We ran HSE06+D3 on SiSSe (Pm, monoclinic) and found that its volume per atom is 23.8 A^3/atom.

We ran DFT-LDA on Mn4PtPd2Ni3 (P4mm, tetragonal) and found that its calculated band gap is 0.00 eV.

We ran r2SCAN meta-GGA on ScPt5Sb (P4/mmm, tetragonal) and found that its a-axis lattice constant is 4.021 Å, its lattice parameter c is 7.486 Å, its ρ_calc is 15.67 g/cm^3, its mean nearest-neighbour (NN) spacing is 2.722 Å, its minimum first-shell distance around Sc is 2.808 Å and its maximum first-shell Sc–neighbour separation r_max is 2.843 Å.

When Rb2TeO2F4 (I4/m) is calculated with SevenNet-l3i5 (machine-learned potential), the volume per atom is 20.8 A^3/atom.

We ran GGA-PBEsol on ZrIr7 (Fm-3m, cubic) (under uniaxial strain of +2% in the [110] direction) and found that its calculated band gap is 0.00 eV.

We ran GGA-PBEsol on Ga3AlAsBi3 (Pmm2) and found that its electronic DOS in a window of about ±0.2 eV centered on the Fermi energy is 0.069 states/eV per atom, its G_VRH is 23.87 GPa, its VRH Young's modulus is 61.30 GPa, its ν_VRH is 0.284, its longitudinal sound velocity v_l (polycrystalline) is 3.452 km s⁻¹ and its polycrystalline transverse sound velocity is 1.895 km s⁻¹.

When Hg2Zn5S4Se3 (R3m, rhombohedral) is calculated with PET-OMAD-S (machine-learned potential), the G_VRH is 24.48 GPa, the VRH Young's modulus is 65.03 GPa, the C11 is 92.29 GPa, the C12 is 47.04 GPa, the C13 is 42.35 GPa and the C33 is 123.7 GPa.

When Mo2VReTe8 (Imm2) (-1% biaxial strain in the (010) plane) is calculated with r²SCAN+rVV10, the average electron effective mass is 0.84 m_0.

We ran GGA-PBEsol on As3Al2N3P2 (Cm, monoclinic) and found that its electronic DOS in a window of about ±0.2 eV centered on the Fermi energy is 0.102 states/eV per atom.

We ran r²SCAN+D3(BJ) on C28H10F8S4 (P21/c) (remark: doubtful) and found that its directional harmonic mean hole mass ⟨1/m_h*⟩⁻¹ is 2.012 m_0.

We ran r2SCAN meta-GGA on niobium monoarsenide (I41md, tetragonal) (under uniaxial strain of -2.25% in the [110] direction) and found that its mean lateral strain ε_lat is 0.581 %.

When ordered Hf0.5Ti0.5Br3 (P-31m, trigonal) (+4.5% (11-20) biaxial strain, out-of-plane dimension fixed) is calculated with r²SCAN+D3(BJ) (remark: doubtful: the run may have ended in a false, metastable or unconverged electronic or spin state), the calculated band gap is 0.00 eV.

We ran PBEsol+D3(BJ) on α-mercuric sulfide and found that its directional harmonic mean hole mass ⟨1/m_h*⟩⁻¹ is 0.909 m_0.

We ran GGA-PBEsol on CdPbSeTe (P4/nmm) (at 2 GPa) and found that its volume per atom is 27.4 A^3/atom.

When IAtCl2 (P-1, triclinic) is calculated with r²SCAN+D4, the calculated band gap is 1.04 eV.

When Cd3SnPb2As3Sb3 (Cm, monoclinic) is calculated with PET-MAD-S 1.6 (machine-learned potential), the G_VRH is 15.85 GPa, the VRH Young's modulus is 42.27 GPa, the ν_VRH is 0.333, the longitudinal sound velocity v_l (polycrystalline) is 3.186 km s⁻¹, the polycrystalline transverse sound velocity is 1.594 km s⁻¹ and the Debye characteristic temperature from elastic data is 167.0 K.